First-principles data

DFT (r2SCAN) gives ZnSnAsP (space group Cc) a shear modulus (Hill average) of 39.56 GPa, a Young's modulus (Hill average) of 99.35 GPa, a Poisson's ratio (Hill average) of 0.256, a longitudinal speed of sound in a polycrystal of 4.890 km/s, a transverse speed of sound in a polycrystal of 2.802 km/s and an elastic Debye temperature of 321.8 K.
PET-OMAD-S (machine-learned potential) predicts that Zr4AuP (space group P4/mcc) has a shear modulus (Hill average) of 32.00 GPa, a Young's modulus (Hill average) of 87.97 GPa, an elastic constant C11 of 154.7 GPa, an elastic constant C12 of 114.7 GPa, an elastic constant C13 of 98.24 GPa and an elastic constant C33 of 132.2 GPa.
SevenNet-0+D3(BJ) (machine-learned potential) gives rhombohedral AsBiBrNa (space group R3m, No. 160) a shear modulus (Hill average) of 10.96 GPa, a Young's modulus (Hill average) of 29.17 GPa, an elastic constant C11 of 48.16 GPa, an elastic constant C12 of 20.91 GPa, an elastic constant C13 of 19.89 GPa and an elastic constant C33 of 41.13 GPa.
MACE-MPA-0 (machine-learned potential) gives monoclinic AsGa₅In₃P₆Sb (space group Cm, No. 8) a shear modulus (Hill average) of 33.29 GPa, a Young's modulus (Hill average) of 85.69 GPa, a highest zone-centre vibration of the computed cell of 343.4 cm⁻¹ and an energy of mixing from In8P6AsSb and Ga8P6AsSb in the Cm structure of 19.01 meV/atom.
SevenNet-0 (machine-learned potential) predicts that monoclinic FePdSn₂Pb₂ intermetallic (space group C2, No. 5) has a shear modulus (Hill average) of 14.22 GPa, a Young's modulus (Hill average) of 39.92 GPa, a highest zone-centre vibration of the computed cell of 151.4 cm⁻¹ and an energy of mixing from FePdPb4 and FePdSn4 in the I422 structure of 12.54 meV/atom.
DFT-PBEsol gives tetragonal Ge₅N₈Si (space group I4̄, No. 82) a shear modulus (Hill average) of 106.4 GPa, a Young's modulus (Hill average) of 271.9 GPa, a highest zone-centre vibration of the computed cell of 864.9 cm⁻¹, an energy of mixing from Ge3N4 and Si3N4 in the I-43d structure of 3.112 meV/atom, a Poisson's ratio (Hill average) of 0.277 and a Vickers hardness (empirical estimate) of 16.07 GPa.
MACE-MPA-0+D3(BJ) (machine-learned potential) gives rhombohedral Y₂Sc₂InN₅ (yttrium scandium indium nitride) (space group R3̄m, No. 166) a shear modulus (Hill average) of 129.8 GPa, a Young's modulus (Hill average) of 316.4 GPa, an elastic constant C11 of 374.7 GPa, an elastic constant C12 of 106.9 GPa, an elastic constant C13 of 91.41 GPa and an elastic constant C33 of 359.9 GPa.
DFT-PBEsol predicts that MgCd3S2Te2 (space group R3m) has a shear modulus (Hill average) of 14.34 GPa, a Young's modulus (Hill average) of 39.09 GPa, an elastic constant C11 of 70.27 GPa, an elastic constant C12 of 37.18 GPa, an elastic constant C13 of 33.67 GPa and an elastic constant C33 of 78.20 GPa.
DFT-PBE gives orthorhombic Ca₂PbO₄ (calcium lead oxide) (space group Pbam, No. 55) a shear modulus (Hill average) of 51.65 GPa, a Young's modulus (Hill average) of 132.9 GPa, a Poisson's ratio (Hill average) of 0.286, a longitudinal speed of sound in a polycrystal of 5.431 km/s, a transverse speed of sound in a polycrystal of 2.972 km/s and an elastic Debye temperature of 406.9 K.
MACE-MPA-0+D3(BJ) (machine-learned potential) gives monoclinic In₃S₆Sb₃SeTe₂ (space group Cm, No. 8) a shear modulus (Hill average) of 16.84 GPa, a Young's modulus (Hill average) of 43.27 GPa, a highest zone-centre vibration of the computed cell of 276.5 cm⁻¹, an energy of mixing from In3Sb3SeTe8 and In3Sb3SeS8 in the Cm structure of 19.94 meV/atom and a Poisson's ratio (Hill average) of 0.285.
MACE-MPA-0 (machine-learned potential) gives cubic SrCa₃ intermetallic (space group Pm3̄m, No. 221) a shear modulus (Hill average) of 6.75 GPa, a Young's modulus (Hill average) of 17.73 GPa, an energy of mixing from Sr and Ca in the Fm-3m structure of 12.36 meV/atom, a Poisson's ratio (Hill average) of 0.313, a longitudinal speed of sound in a polycrystal of 3.611 km/s and a transverse speed of sound in a polycrystal of 1.886 km/s.
DFT (r2SCAN) gives orthorhombic AlAsGaP (space group I2₁2₁2₁, No. 24) a shear modulus (Hill average) of 50.17 GPa, a Young's modulus (Hill average) of 124.9 GPa, an energy of mixing from GaAlAs2 and GaAlP2 in the P-4m2 structure of 3.464 meV/atom, a Poisson's ratio (Hill average) of 0.244, a Vickers hardness (empirical estimate) of 7.576 GPa and a longitudinal speed of sound in a polycrystal of 6.168 km/s.
PET-MAD-S 1.6 (machine-learned potential) predicts that Sr2PdAu3Ge4 (space group C222) has a shear modulus (Hill average) of 25.39 GPa, a Young's modulus (Hill average) of 68.08 GPa, a highest zone-centre vibration of the computed cell of 204.0 cm⁻¹, an energy of mixing from SrPd2Ge2 and SrAu2Ge2 in the I4/mmm structure of 0.272 meV/atom, a Poisson's ratio (Hill average) of 0.341 and a longitudinal speed of sound in a polycrystal of 3.378 km/s.
DFT-PBE gives BaCaZr2O6 (space group Fm-3m) a shear modulus (Hill average) of 88.65 GPa, a Young's modulus (Hill average) of 222.9 GPa, a highest zone-centre vibration of the computed cell of 812.0 cm⁻¹, a Poisson's ratio (Hill average) of 0.257, a longitudinal speed of sound in a polycrystal of 7.248 km/s and a transverse speed of sound in a polycrystal of 4.144 km/s.
PET-MAD-S 1.6 (machine-learned potential) gives cubic Ga₄PSb₃ (space group P4̄3m, No. 215) a shear modulus (Hill average) of 32.42 GPa, a Young's modulus (Hill average) of 81.10 GPa, an energy of mixing from GaSb and GaP in the F-43m structure of 51.67 meV/atom, a Poisson's ratio (Hill average) of 0.251, a Vickers hardness (empirical estimate) of 4.895 GPa and a longitudinal speed of sound in a polycrystal of 4.296 km/s.
DFT-PBEsol predicts that orthorhombic AlAs₄In₅P₂ (space group Pmm2, No. 25) has a shear modulus (Hill average) of 30.34 GPa, a Young's modulus (Hill average) of 78.24 GPa, a highest zone-centre vibration of the computed cell of 365.4 cm⁻¹, an energy of mixing from In5AlP6 and In5AlAs6 in the Pmm2 structure of 4.735 meV/atom, a Poisson's ratio (Hill average) of 0.290 and a Vickers hardness (empirical estimate) of 4.581 GPa.
PET-OMat-S (machine-learned potential) predicts that monoclinic InGaN₂ (indium gallium nitride) (space group C2/m, No. 12) has a shear modulus (Hill average) of 65.99 GPa, a Young's modulus (Hill average) of 175.6 GPa, a Poisson's ratio (Hill average) of 0.331, a longitudinal speed of sound in a polycrystal of 5.811 km/s, a transverse speed of sound in a polycrystal of 2.922 km/s and an elastic Debye temperature of 433.2 K.
MACE-MPA-0 (machine-learned potential) gives monoclinic CCrN₃Ti₇ (space group C2, No. 5) a shear modulus (Hill average) of 92.51 GPa, a Young's modulus (Hill average) of 233.1 GPa, a highest zone-centre vibration of the computed cell of 575.3 cm⁻¹, an energy of mixing from Ti8CN3 and Cr8CN3 in the C222 structure of 24.24 meV/atom, a Poisson's ratio (Hill average) of 0.260 and a longitudinal speed of sound in a polycrystal of 7.663 km/s.
SevenNet-l3i5 (machine-learned potential) predicts that rhombohedral Ru₄Co₃ intermetallic (space group R3̄m, No. 166) has a shear modulus (Hill average) of 92.04 GPa, a Young's modulus (Hill average) of 246.8 GPa, an elastic constant C11 of 449.9 GPa, an elastic constant C12 of 254.4 GPa, an elastic constant C13 of 117.7 GPa and an elastic constant C33 of 460.1 GPa.
MACE-MPA-0 (machine-learned potential) predicts that tetragonal B₂Ga₂InP₅ (space group I4̄m2, No. 119) has a shear modulus (Hill average) of 36.93 GPa, a Young's modulus (Hill average) of 97.04 GPa, an elastic constant C11 of 136.0 GPa, an elastic constant C12 of 35.93 GPa, an elastic constant C13 of 74.43 GPa and an elastic constant C33 of 161.4 GPa.
DFT-PBEsol gives orthorhombic Cs₂Pt₃S₄ (cesium platinum sulfide) (space group Fmmm, No. 69) a shear modulus (Hill average) of 9.72 GPa, a Young's modulus (Hill average) of 25.78 GPa, a Poisson's ratio (Hill average) of 0.326, a longitudinal speed of sound in a polycrystal of 2.347 km/s, a transverse speed of sound in a polycrystal of 1.192 km/s and an elastic Debye temperature of 133.6 K.
PET-OMat-S (machine-learned potential) predicts that monoclinic As₃Ga₂In₄P₃ (space group Cm, No. 8) has a shear modulus (Hill average) of 30.43 GPa, a Young's modulus (Hill average) of 77.23 GPa, a Poisson's ratio (Hill average) of 0.269, a Vickers hardness (empirical estimate) of 4.595 GPa, a longitudinal speed of sound in a polycrystal of 4.451 km/s and a transverse speed of sound in a polycrystal of 2.502 km/s.
vdW-DF-C09 gives tetragonal AlInN₂ (aluminum indium nitride) (space group P4̄m2, No. 115) a shear modulus (Hill average) of 69.61 GPa, a Young's modulus (Hill average) of 181.9 GPa, a Poisson's ratio (Hill average) of 0.307, a longitudinal speed of sound in a polycrystal of 6.785 km/s, a transverse speed of sound in a polycrystal of 3.582 km/s and an elastic Debye temperature of 507.1 K.
MEAM (force field) gives orthorhombic FeCoNi intermetallic (space group Imm2, No. 44) a shear modulus (Hill average) of 75.89 GPa, a Young's modulus (Hill average) of 202.1 GPa, a Poisson's ratio (Hill average) of 0.332, a longitudinal speed of sound in a polycrystal of 5.971 km/s, a transverse speed of sound in a polycrystal of 2.997 km/s and an elastic Debye temperature of 445.1 K. In the lab, FeCoNi (Fm-3m) shows a shear modulus of 60 GPa (polycrystal) and a Poisson's ratio of 0.35 (polycrystal). In the lab, FeCoNi (fcc, Fm-3m) shows a Young's modulus of 162.3 GPa (tensile test).
MACE-MPA-0 (machine-learned potential) gives cubic Mo₃Ru intermetallic (space group Fm3̄m, No. 225) a shear modulus (Hill average) of 43.34 GPa, a Young's modulus (Hill average) of 123.5 GPa, a Poisson's ratio (Hill average) of 0.425, a longitudinal speed of sound in a polycrystal of 5.576 km/s, a transverse speed of sound in a polycrystal of 2.019 km/s and an elastic Debye temperature of 275.7 K.
MACE-MPA-0 (machine-learned potential) gives rhombohedral NaLiTa₂O₆ (sodium lithium tantalum oxide) (space group R3, No. 146) a shear modulus (Hill average) of 36.40 GPa, a Young's modulus (Hill average) of 93.27 GPa, an elastic constant C11 of 200.7 GPa, an elastic constant C12 of 90.25 GPa, an elastic constant C13 of 18.82 GPa and an elastic constant C33 of 80.18 GPa.
SevenNet-l3i5 (machine-learned potential) gives monoclinic InGa₂Al₂As₅ (indium gallium aluminum arsenide) (space group Cm, No. 8) a shear modulus (Hill average) of 28.93 GPa, a Young's modulus (Hill average) of 74.63 GPa and a highest zone-centre vibration of the computed cell of 337.5 cm⁻¹.
MACE-MPA-0 (machine-learned potential) predicts that monoclinic AlAs₃Ga₂In₂Sb₂ (space group Cm, No. 8) has a shear modulus (Hill average) of 24.68 GPa, a Young's modulus (Hill average) of 63.84 GPa, a highest zone-centre vibration of the computed cell of 317.4 cm⁻¹, an energy of mixing from In2Ga2AlSb5 and In2Ga2AlAs5 in the Cm structure of 5.591 meV/atom, a Poisson's ratio (Hill average) of 0.293 and a Vickers hardness (empirical estimate) of 3.727 GPa.
PET-MAD-S 1.6 (machine-learned potential) predicts that tetragonal GeSi₃Sn₂ (space group I4̄m2, No. 119) has a shear modulus (Hill average) of 35.22 GPa, a Young's modulus (Hill average) of 89.34 GPa, an elastic constant C11 of 113.5 GPa, an elastic constant C12 of 31.14 GPa, an elastic constant C13 of 47.73 GPa and an elastic constant C33 of 98.06 GPa.
DFT-PBE predicts that SnGe2Se2Te (space group P3m1) has a shear modulus (Hill average) of 21.52 GPa, a Young's modulus (Hill average) of 53.15 GPa, an elastic constant C11 of 83.99 GPa, an elastic constant C12 of 21.11 GPa and an elastic constant C13 of 20.59 GPa.
PET-OMat-S+D3(BJ) (machine-learned potential) gives monoclinic MgPb₃I₈ (magnesium lead iodide) (space group P2/m, No. 10) a shear modulus (Hill average) of 6.73 GPa, a Young's modulus (Hill average) of 17.38 GPa and a Poisson's ratio (Hill average) of 0.291.
DFT-PBEsol gives SnSi2Ge3N8 (space group Pm) a shear modulus (Hill average) of 74.00 GPa, a Young's modulus (Hill average) of 189.4 GPa, a highest zone-centre vibration of the computed cell of 956.3 cm⁻¹ and an energy of mixing from Si3Ge3N8 and Sn3Ge3N8 in the Pm structure of 62.63 meV/atom.